crystal	system	functional	remark	result
amorphous In-Zn-O with In:Zn = 1:3	In atom (with a share of the trapped electrons; neighbours O at 2.16, 2.20, 2.27, 2.36 and 2.44 Å; nearest metal Zn at 3.07 Å; 1.9 Å from the defect) at an O vacancy (charge 0; the missing O was bonded to 2 In and 1 Zn; nearest metals Zn at 1.6 Å, In at 1.9 Å, In at 2.3 Å, Zn at 2.7 Å and Zn at 3.1 Å)	LAK on r2SCAN geometries	such values missed their lab check, which had only other elements; a learned potential made the glass; it may ionize in a larger cell	¹¹⁵In quadrupole coupling C_Q (eQV_zz/h) 215 MHz; EFG asymmetry parameter η 0.51
B20 CoSi	antimony replacing cobalt	PBEsol	not checked against measurements	Ω_rel 16.0 Å³; strain derivative of the formation energy under tensile biaxial strain in the (001) plane -293 meV/%; formation energy change per unit tensile strain under [100] uniaxial stress -105 meV/%
gas-phase reaction Si(vinyl)4 → SiH(vinyl)3 + C2H2	-	transition-state theory on PBE0-D3(BJ)	not checked against measurements	log10 of the first-order rate coefficient at the high-pressure limit, in s⁻¹, at 200 °C -27.8; log10 of the first-order rate coefficient at the high-pressure limit, in s⁻¹, at 300 °C -20.6; log10 of the first-order rate coefficient at the high-pressure limit, in s⁻¹, at 400 °C -15.5
a-TiO₂ (4.1 OH/nm²)	reaction C5H7O2* + H* → Hacac at a full inhibitor layer of acetylacetone (enol) (bound by Hacac + OH* → C5H7O2* + H2O; 2.0 per nm²), surface cell area 1.46 nm²	transition-state theory on r2SCAN+rVV10	this method missed its lab check on layers' densities and losses; a higher saddle may lie on the way; one patch of a glass that a learned potential made	Arrhenius Ea of the forward reaction at 250 °C 0.36 eV; log10 of the forward pre-exponential factor (in s⁻¹) at 250 °C 12.9; log10 of the first-order rate constant of the forward reaction in s⁻¹ at 250 °C 9.5; log10(k_rev/s⁻¹) at 250 °C 12.3
*SiCl₂I₂ → *SiClI₂ + *Cl on t-WSi₂(112) (tetragonal phase, Si-terminated)	-	harmonic transition-state theory on rev-vdW-DF2	this method missed its lab check on barriers; further bonds break past the saddle	log10 of the site-normalized backward rate constant in s⁻¹ at unit coverages, 300 °C 1.4; log₁₀ of the surface reaction probability per collision from the gas phase at 300 °C 0.0
the reactant complex of the gas-phase insertion GaF3 + SiF2 → Ga(SiF3)F2	singlet	r2SCAN-D4//ωB97X-D3(BJ)	not checked against measurements	relative enthalpy at 298 K (vs. separated reactants) -105.4 kJ mol⁻¹
gas-phase reaction SnH2(NHMe2) → SnH2 + HNMe2	-	r2SCAN-D4//PBE0-D3(BJ)	not checked against measurements	BDE at 298 K 111.5 kJ mol⁻¹
CF₂ adsorbed at the fluorinated (1̄11) face of monoclinic ZrO₂, 18.0 F per square nanometre	adsorbed as the whole molecule, 0.75 per square nanometre	r2SCAN+rVV10	not checked against measurements; the surface is metastable, as it has a lower form	adsorption energy (negative if bound) -0.98 eV